According to RPBE-D3//r²SCAN+rVV10, GaMe3 adsorbed on amorphous Al2O3 with 7.2 F per nm² (undissociated, 0.90 molecules/nm²) (remark: not checked against measurements; one small patch, and a learned potential made the glass; the surface is metastable, as it has a lower form; at best metastable, as a reacted form is lower in r2SCAN+rVV10; a bond of the surface opens) has an energy of adsorption, negative when adsorption is favorable of -0.77 eV. According to HSE06-D3//r²SCAN+rVV10, Mo(NtBu)2(NMe2)2 adsorbed on Si(100)-(2×1), with one Cl on each dimer atom (undissociated, 0.42 molecules/nm²) (remark: not checked against measurements; the gap nearly closes, so it's sensitive to the cell and method) has an energy of adsorption, negative when adsorption is favorable of -0.66 eV. According to RPBE-D3//r²SCAN+rVV10, EtSH adsorbed on hydroxylated bixbyite In2O3(111), with 3.4 bridging OH per nm² (undissociated, 0.56 molecules/nm²) (remark: not checked against measurements; at best metastable, as a reacted form is lower in r2SCAN+rVV10) has an energy of adsorption, negative when adsorption is favorable of -0.71 eV. At the rev-vdW-DF2 level, SiF₂I₂ adsorbed on NiSi(111) exposing both Ni and Si atoms (remark: this method missed its lab check) shows an E_ad (negative = bound) of -0.57 eV and a formation energy referenced to gas-phase HF, SiH₄, HI and H₂ of -4.33 eV. At the rev-vdW-DF2 level, CH3CCC(CH3)O adsorbed on Mo(110) (remark: this method missed its lab check) shows an E_ad (negative = bound) of -4.94 eV and a formation energy (gas-phase references: CH₄, H₂O, H₂) of 2.52 eV. According to rev-vdW-DF2//r²SCAN+rVV10, BF3 adsorbed on fluorinated monoclinic HfO2(001), with 7.6 bridging F per nm² (coverage 0.95 per nm², intact) (remark: not checked against measurements; one of several forms of this termination; the surface is metastable, as it has a lower form) has an energy of adsorption, negative when adsorption is favorable of -1.16 eV. At the RPBE//rev-vdW-DF2 level, CH₄ adsorbate on IrSi(011) with Si termination, indexed with axes b < a < c (remark: the same calculation in rev-vdW-DF2 missed its lab check) shows an E_ad (negative = bound) of 0.09 eV. At the r²SCAN+rVV10//rev-vdW-DF2 level, CO₂ adsorbed on NiAl(110) exposing both Al and Ni atoms (remark: the same calculation in rev-vdW-DF2 missed its lab check) shows an E_ad (negative = bound) of -0.89 eV and a formation energy (gas-phase references: H₂O, CH₄, H₂) of 1.44 eV. At the optB88-vdW//rev-vdW-DF2 level, CH₂CCH₂(ads) on Ir(211) (remark: the same calculation in rev-vdW-DF2 missed its lab check) shows an E_ad (negative = bound) of -2.90 eV and a formation energy relative to CH₄(g) and H₂(g) of 1.75 eV. At the ωB97M-V//r²SCAN+rVV10 level, acetic acid adsorbed on hydroxylated wurtzite ZnO(0001), with 5.6 bridging OH per nm² (undissociated, 0.92 molecules/nm²) (remark: not checked against measurements; the slab has an unscreened polarization field; at best metastable, as a reacted form is lower in r2SCAN+rVV10; a bond of the surface opens) shows an energy of adsorption, negative when adsorption is favorable of -1.23 eV. According to rev-vdW-DF2//r²SCAN+rVV10, EtOH adsorbed on dried amorphous SiO2, with strained, exposed Si and 1.4 free OH per nm² (coverage 0.69 per nm², intact) (remark: the same calculation in r2SCAN+rVV10 missed its lab check; one small patch, and a learned potential made the glass; the surface is metastable, as it has a lower form) has an energy of adsorption, negative when adsorption is favorable of -1.33 eV. At the r²SCAN+rVV10//rev-vdW-DF2 level, NH₃ adsorption on Ru/Si-terminated CsCl-type RuSi(110) (remark: the same calculation in rev-vdW-DF2 missed its lab check) shows an E_ad (negative = bound) of -1.10 eV. According to RPBE//rev-vdW-DF2, CF4 adsorbed on Co(0001) (remark: the same calculation in rev-vdW-DF2 missed its lab check) has an E_ad (negative = bound) of 0.06 eV and a formation energy (gas-phase references: HF, CH₄, H₂) of 3.03 eV. According to ωB97M-V//r²SCAN+rVV10, RuO4 adsorbed on bare monoclinic WO3(001) (coverage 0.92 per nm², intact) (remark: not checked against measurements) has an energy of adsorption, negative when adsorption is favorable of -0.78 eV. At the RPA+rSE@PBEsol//r²SCAN+rVV10 level, acetylacetone (enol) adsorbed on bare anatase TiO2(101) (coverage 0.86 per nm², intact) (remark: this method missed its lab check) shows an energy of adsorption, negative when adsorption is favorable of -1.48 eV. At the r²SCAN+rVV10//rev-vdW-DF2 level, O₂ on Rh(111) with 6.0 preadsorbed CO per nm² (surface cell area 1.01 nm²) (remark: the same calculation in rev-vdW-DF2 missed its lab check on clean surfaces; the slab's lower magnetic state isn't used) shows an E_ad (negative = bound) of -1.50 eV. At the rev-vdW-DF2 level, SiClF₃ adsorbate on Mo₅Si₃(110), Si-terminated (remark: this method missed its lab check) shows an E_ad (negative = bound) of -0.27 eV and a formation energy referenced to gas-phase HF, SiH₄, HCl and H₂ of -4.91 eV. At the HSE06-D3//r²SCAN+rVV10 level, (benzene)(1,3-cyclohexadiene)ruthenium adsorbed on β-Si3N4(0001) with 6.0 NH2 and 6.0 NH per nm² (undissociated, 0.67 molecules/nm²) (remark: not checked against measurements) shows an energy of adsorption, negative when adsorption is favorable of -0.73 eV. At the RPBE//rev-vdW-DF2 level, NH₃ adsorbed on Ti₅Si₃(0001) exposing both Si and Ti atoms (remark: the same calculation in rev-vdW-DF2 missed its lab check; the program warned about an electronic state) shows an E_ad (negative = bound) of -0.83 eV. At the RPA+rSE@PBEsol//r²SCAN+rVV10 level, SiCl4 adsorbed on GaN(0001), with NH2 on three in four of the top Ga atoms and NH3 on the rest (coverage 0.95 per nm², intact) (remark: not checked against measurements; the slab has an unscreened polarization field; at best metastable, as a reacted form is lower in r2SCAN+rVV10) shows an energy of adsorption, negative when adsorption is favorable of -0.36 eV. According to r²SCAN+rVV10, EtCOOH adsorbed on a free monolayer of MoS2 (undissociated, 0.72 molecules/nm²) (remark: not checked against measurements) has an energy of adsorption, negative when adsorption is favorable of -0.38 eV. At the HSE06-D3//r²SCAN+rVV10 level, HCOOH on the AlN(0001) surface with 3/4 ML NH₂ and 1/4 ML NH₃ on the top Al atoms (undissociated, 1.00 molecules/nm²) (remark: not checked against measurements; the slab has an unscreened polarization field; at best metastable, as a reacted form is lower in r2SCAN+rVV10) shows an energy of adsorption, negative when adsorption is favorable of -0.60 eV. At the RPBE//rev-vdW-DF2 level, CH₃CH₂CH₃ adsorbed on Ni-terminated δ-Ni₂Si(100) (axes b < a < c) (remark: the same calculation in rev-vdW-DF2 missed its lab check) shows an E_ad (negative = bound) of 0.16 eV and a formation energy relative to CH₄(g) and H₂(g) of 1.76 eV. At the vdW-DF2 level, RuCp2 adsorbed on TiN(111), with a full layer of O in the places of the next N (undissociated, 1.08 molecules/nm²) (remark: not checked against measurements; an idealized termination; a bond of the surface opens) shows an energy of adsorption, negative when adsorption is favorable of -1.09 eV.